First-principles data

Co4AlSi3 [R3] | PBE | computed bandgap: 0.00 eV
rhombohedral TlFeF₆ [R-3] | PBE0 | computed bandgap: 5.04 eV
hexagonal Ca₄OCl₆ [P6₃mc] | an optimally tuned hybrid | computed bandgap: 7.99 eV
orthorhombic SrBeO₂ [Cmce] | HSE06 | computed bandgap: 6.09 eV
rhombohedral TlY₂Cl₇ [R-3] | HSE06 | computed bandgap: 4.94 eV
monoclinic Ag₂HgS₂ [C2/m] | HSE06 | computed bandgap: 1.30 eV
trigonal CaAlSiH [P3m1] | HSE06 | computed bandgap: 0.89 eV
trigonal Hg₃SbAsS₃ [P3] | HSE06 | computed bandgap: 2.08 eV
Ca6MoTeO12 [R-3] | r2SCAN | computed bandgap: 3.10 eV
monoclinic CaBiO₂Cl [P2₁/m] | r²SCAN+rVV10 | computed bandgap: 3.85 eV
KLi(OCN)2 [C2/m] | r2SCAN | computed bandgap: 4.81 eV
orthorhombic RhNbO₄ [Cmm2] | HSE06 | computed bandgap: 1.98 eV
cubic NaTl₂ScF₆ [Fm-3m] | HSE06 | computed bandgap: 5.72 eV
triclinic CsInSn₂Te₆ [P1] | HSE06 | computed bandgap: 1.66 eV
trigonal thorium disulfide [P-3m1] | r²SCAN+rVV10 | computed bandgap: 3.09 eV
tetragonal CsB₃S₅ [P-42₁m] | PBE | computed bandgap: 2.76 eV
BaPtSc2S6 [P-1] | HSE06 | computed bandgap: 2.07 eV
cubic Ti₃Pt [Pm-3m] | r2SCAN | computed bandgap: 0.00 eV [measured: Ti3Pt (A15): band gap = 0 eV (a metal, no gap)]
orthorhombic Cs₂InAsTe [Ima2] | r2SCAN | computed bandgap: 1.63 eV
tetragonal BiSnO₂Cl [I4mm] | r²SCAN+rVV10 | computed bandgap: 1.97 eV
KLiZnO2 [I-4m2] | HSE06 | computed bandgap: 3.79 eV
β-NaCaAlF₆ | PBE0 | computed bandgap: 10.26 eV
Y3FeO6 [Cmc21] | HSE06 | computed bandgap: 4.35 eV
MnP-type ruthenium arsenide | r²SCAN+rVV10 | computed bandgap: 0.00 eV